First-principles data

Calculations on Cu on the Cd site (Cu(Cd)) in stannite-type Cu2CdSnTe4 with DD-RSH-CAM yield a transition level above valence band (0/-1) of 0.04 eV and a transition level below conduction band (0/-1) of 0.82 eV.

Calculations on a dilute P impurity in ThCr2Si2-type SrCo2Si2 with DFT-r2SCAN (remark: it replaces Si) yield a heat of solution at saturation of 0.71 eV and a change of volume of -2.1 Å³ per solute atom.

With r2SCAN+rVV10, we obtain for the (101) surface of Al2 Au1 Cu1 Te4 (I-4, No. 82) (outermost layer Cu, subsurface Te, from the bulk band edges) an ionization potential of 5.0 eV.

With r2SCAN+U, we obtain for the (101) surface of Ba2 Cr2 Cs1 F11 (I4/mmm, No. 139) (outermost layer a half layer of Cs, subsurface 2 F) a moment within spheres of topmost atoms (Cr) of 2.37 μB.